First-principles data

Ni5Pt6Ga (space group Immm) was studied in r²SCAN, where its density of states at the Fermi level with spin-orbit coupling equals 0.89 per eV per atom.

Within r²SCAN, Hf2Ni3Si4 (space group Cmce) is found to have a density of states at the Fermi level with spin-orbit coupling of 0.33 per eV per atom and a cohesive energy with SOC of 5.68 eV per atom.

Within r²SCAN, Mg2UNb3N6 (space group C2/m) is found to have a density of states at the Fermi level with spin-orbit coupling of 0.10 per eV per atom.

Within r²SCAN, Mg3PdPt2Ga3 (space group P-62m) is found to have a density of states at the Fermi level with spin-orbit coupling of 0.31 per eV per atom.

Within r²SCAN, BaPd2GaSn (space group P4/nmm) is found to have a density of states at the Fermi level with spin-orbit coupling of 0.62 per eV per atom.

Y6Bi2SbSe3 (space group C2/m) was studied in r2SCAN+rVV10, where its density of states at the Fermi level with spin-orbit coupling equals 0.41 per eV per atom.

Within r2SCAN+rVV10, trigonal Bi2Ge2Te5 is found to have a density of states at the Fermi level with spin-orbit coupling of 0.05 per eV per atom.

Within r²SCAN, Zr4AuZn (space group P4/mmm) is found to have a density of states at the Fermi level with spin-orbit coupling of 0.76 per eV per atom.